DFT results

According to r²SCAN, tetragonal CrGe₄ [I4/mmm] has an atomic volume of 17.9 Å³/atom.
At the r²SCAN+rVV10 level, La3ScAs4 [P-3m1] shows a ρ_calc of 5.84 g/cm³, an energy above the convex hull of competing phases of 58 meV per atom, an E_coh of 5.36 eV per atom and a density of states at the Fermi level of 0.07 per eV per atom.
According to r²SCAN+rVV10, MnGaAlS4 [P3m1] has a magnetization M of 0.00 μB/atom.
At the r²SCAN+rVV10 level, monoclinic GeV₂Se₅ [Pm] (remark: the magnetic order is undecided) shows a largest atom-resolved magnetic moment of 2.05 Bohr magnetons, a saturation magnetization of 0.26 T, a magnitude of the spin polarization at the Fermi level of 82 % and a lowest energy among non-FM spin configurations, referenced to FM of 0.0 meV per magnetic atom.
According to r²SCAN+DMFT at 600 K with a fixed double counting, paramagnetic, tetragonal FeBa₂N [I4/mcm] (double counting: fixed, bands: r2scan, kelvin: 600) has a DMFT gap in the paramagnetic phase of 0.0 eV, a largest persistent on-site moment along one axis in the paramagnetic DMFT solution of 2.11 Bohr magnetons and a largest single-axis instantaneous local moment from dynamical mean-field theory of 2.44 Bohr magnetons.
According to r²SCAN, tetragonal Sn₄Al₂Ru [I4/mmm] has an E_f of -0.17 eV per atom.
According to r²SCAN, the (111) surface of Be4Ni3Al5O16 [C2/m] has a γ_surf of 1.30 J m⁻².
At the r²SCAN level, trigonal MoLaN₃ [P31c] shows an E_f of -0.99 eV per atom.
According to r²SCAN, orthorhombic V₈CuO₂₀ [Pmm2] has an E_f of -2.38 eV per atom.
At the a photovoltaic cell's simulation (drift-diffusion, with HSE06's gap and AMSET on r²SCAN's bands) level, rhombohedral InSiTe₃ [R3̄] (light: sun, lifetime: 1, gap: HSE06, bands: semilocal) shows a PCE under solar illumination of 10.2 %, a Voc (solar illumination) of 0.49 V, a short-circuit current per unit incident power under solar illumination of 294 mA/W and a fill factor under solar illumination of 71 %.
According to r²SCAN, cubic Os₄Cu₃O₁₂ [Im3̄] has an atomic volume of 10.6 Å³/atom.
At the r²SCAN+rVV10 level, hexagonal ScBiTe₃ [P6₃mc] shows an E_f of -0.83 eV per atom.